With PET-OMAD-S (machine-learned potential), we obtain for Zn2SSe (space group P3m1) a frequency of the lowest Γ-point optical mode (negative values denote imaginary frequencies) of 60.60 1/cm.
With GGA-PBEsol, we obtain for SnHfSi2O8 (space group Immm) a frequency of the lowest Γ-point optical mode (negative values denote imaginary frequencies) of 58.61 1/cm, a relative permittivity ε_r (electronic contribution, averaged over directions) of 4.208 and a static refractive index n(0) averaged over directions of 2.051.
With GGA-PBEsol, we obtain for GeNiSi (space group F-43m) a frequency of the lowest Γ-point optical mode (negative values denote imaginary frequencies) of 226.5 1/cm.
Calculations on Al2CS (space group R3m) with GGA-PBE yield a frequency of the lowest Γ-point optical mode (negative values denote imaginary frequencies) of 146.9 1/cm and a relative permittivity ε_r (electronic contribution, averaged over directions) of 7.015.
With PET-OMat-S (machine-learned potential), we obtain for Zn3Cu3P4 (space group P-43m) a frequency of the lowest Γ-point optical mode (negative values denote imaginary frequencies) of 56.58 1/cm.
Calculations on Ta2O5 (space group Cmmm) (-2% [010] uniaxial strain) with GGA-PBE yield a frequency of the lowest Γ-point optical mode (negative values denote imaginary frequencies) of -70.86 1/cm.
With PET-OMat-S (machine-learned potential), we obtain for BiCrO3 (space group R32) (-3% uniaxial strain along [0001]) a frequency of the lowest Γ-point optical mode (negative values denote imaginary frequencies) of 101.1 1/cm.
With non-SCC DFTB (tight binding), we obtain for quartz (SiO2) (space group P3221) (biaxially strained by +2% in the (0001) plane) a frequency of the lowest Γ-point optical mode (negative values denote imaginary frequencies) of 96.65 1/cm.
With GFN1-xTB (tight binding), we obtain for β-SiC (+2.4% [001] uniaxial strain) a frequency of the lowest Γ-point optical mode (negative values denote imaginary frequencies) of 674.4 1/cm.
With PET-MAD-S 1.6 (machine-learned potential), we obtain for W2CaBaO8 (space group I-4) a frequency of the lowest Γ-point optical mode (negative values denote imaginary frequencies) of 67.04 1/cm.
Calculations on epsilon-FeSi (space group P213) with GGA-PBEsol yield a frequency of the lowest Γ-point optical mode (negative values denote imaginary frequencies) of 211.9 1/cm.
With PET-OMAD-S (machine-learned potential), we obtain for Re2Si (space group I4/mmm) a frequency of the lowest Γ-point optical mode (negative values denote imaginary frequencies) of 167.4 1/cm.
With GGA-PBEsol, we obtain for CdBeSeTe (space group P3m1) a frequency of the lowest Γ-point optical mode (negative values denote imaginary frequencies) of 48.17 1/cm.
With EAM (force field), we obtain for Al2CoTi (space group P4/mmm) a frequency of the lowest Γ-point optical mode (negative values denote imaginary frequencies) of 153.1 1/cm.
Calculations on AlBP2 (space group P-4m2) with PBEsol+D3(BJ) yield a frequency of the lowest Γ-point optical mode (negative values denote imaginary frequencies) of 173.5 1/cm.
With GGA-PBEsol, we obtain for zinc-blende GaN (biaxially strained by -1.2% in the (110) plane) a frequency of the lowest Γ-point optical mode (negative values denote imaginary frequencies) of 543.6 1/cm.
Calculations on zinc-blende AlAs (space group F-43m) (-1.5% [111] uniaxial strain) with GFN1-xTB (tight binding) yield a frequency of the lowest Γ-point optical mode (negative values denote imaginary frequencies) of 340.6 1/cm.
With PET-OMat-S (machine-learned potential), we obtain for CuLiRbBr4 (space group I-4m2) a frequency of the lowest Γ-point optical mode (negative values denote imaginary frequencies) of -31.26 1/cm.
Calculations on CuAu-ordered InGaSb2 (space group P-4m2) (-0.8% uniaxial strain along [100]) with PET-OMat-S (machine-learned potential) yield a frequency of the lowest Γ-point optical mode (negative values denote imaginary frequencies) of 39.58 1/cm.
With GGA-PBE, we obtain for 3R-CaSi2 (space group R-3m) (-1.2% biaxial strain in the (0001) plane) a frequency of the lowest Γ-point optical mode (negative values denote imaginary frequencies) of 165.4 1/cm.
Calculations on SnSi3 (space group P3m1) (using the GeSi3 cell parameters) with GFN1-xTB (tight binding) yield a frequency of the lowest Γ-point optical mode (negative values denote imaginary frequencies) of 18.53 1/cm.
With PET-OMat-S (machine-learned potential), we obtain for Hg4SnSe5 (space group I4/mmm) a frequency of the lowest Γ-point optical mode (negative values denote imaginary frequencies) of 21.36 1/cm.
Calculations on NbKS3 (space group R3m) with SevenNet-l3i5+D3(BJ) (machine-learned potential) yield a frequency of the lowest Γ-point optical mode (negative values denote imaginary frequencies) of 54.71 1/cm.
Calculations on cubic perovskite NbSrO3 with MACE-MPA-0 (machine-learned potential) yield a frequency of the lowest Γ-point optical mode (negative values denote imaginary frequencies) of 58.82 1/cm.
With GGA-PBEsol, we obtain for ScNaO2 (space group I41/amd) (at 6 GPa) a frequency of the lowest Γ-point optical mode (negative values denote imaginary frequencies) of 152.1 1/cm, a relative permittivity ε_r (electronic contribution, averaged over directions) of 4.240, a static refractive index n(0) averaged over directions of 2.059 and a linear birefringence (e-ray index minus o-ray index) of 0.004.
Calculations on InGaN2 (space group R3m) with MACE-MPA-0 (machine-learned potential) yield a frequency of the lowest Γ-point optical mode (negative values denote imaginary frequencies) of 92.11 1/cm.
Calculations on NiW (space group P4/mmm) (biaxially strained by -1.2% in the (001) plane) with PET-OMat-S (machine-learned potential) yield a frequency of the lowest Γ-point optical mode (negative values denote imaginary frequencies) of 164.5 1/cm.
With r²SCAN, we obtain for L12 Pt3Ti (biaxially strained by +1.2% in the (001) plane) a frequency of the lowest Γ-point optical mode (negative values denote imaginary frequencies) of 91.90 1/cm.
Calculations on SnMoS4 (space group P-6m2) (+2% biaxial strain in the (0001) plane) with PET-OMat-S+D3(BJ) (machine-learned potential) yield a frequency of the lowest Γ-point optical mode (negative values denote imaginary frequencies) of -35.22 1/cm.
With PET-OMAD-S (machine-learned potential), we obtain for W2GeSiO8 (space group Pmmm) a frequency of the lowest Γ-point optical mode (negative values denote imaginary frequencies) of -139.5 1/cm.
With GGA-PBEsol, we obtain for Ru2MoNb (space group P4/mmm) (under biaxial strain of +1.5% in the (100) plane, other dimensions fixed) a frequency of the lowest Γ-point optical mode (negative values denote imaginary frequencies) of 108.0 1/cm.
With GGA-PBE, we obtain for B2 MgAu (uniaxial [001] strain of +3.6%, laterally clamped) a frequency of the lowest Γ-point optical mode (negative values denote imaginary frequencies) of 171.5 1/cm.